Simulation summary

TiPdNi4 in F-43m by HSE06 -> density of states N(E) averaged over approximately EF ± 0.4 eV 0.524 states/eV per atom
SrCa2Zn9 in C2/m by PBEsol -> density of states N(E) averaged over approximately EF ± 0.4 eV 0.425 states/eV per atom
TiIrGe in Pnma by HISS -> density of states N(E) averaged over approximately EF ± 0.4 eV 0.508 states/eV per atom
Y8CN3 in R-3m, yttrium-site tantalum (next to 3 N), 1/32 substitution by r2SCAN+SOC -> density of states N(E) averaged over approximately EF ± 0.4 eV 0.685 states/eV per atom